{"formula": "triclinic LiNO₃·H₂O", "sg": "P1", "case": "wavelength: 532", "xc": "at 532 nm, r²SCAN carried to HSE06's gap by Miller's rule", "largest phase-matchable effective SHG coefficient at 532 nm [pm/V]": 1.12, "phase-matched figure of merit d_eff²/n³ at 532 nm [pm²/V²]": 0.367, "powder d_eff (λ = 532 nm) [pm/V]": 0.85, "largest nonlinear optical coefficient d at 532 nm with all waves polarised in the same direction [pm/V]": 1.61}
{"formula": "orthorhombic LiHCO₂·H₂O", "sg": "Amm2", "case": "wavelength: 532", "xc": "at 532 nm, r²SCAN carried to HSE06's gap by Miller's rule", "largest phase-matchable effective SHG coefficient at 532 nm [pm/V]": 0.19, "phase-matched figure of merit d_eff²/n³ at 532 nm [pm²/V²]": 0.011, "powder d_eff (λ = 532 nm) [pm/V]": 0.21, "largest nonlinear optical coefficient d at 532 nm with all waves polarised in the same direction [pm/V]": 0.48}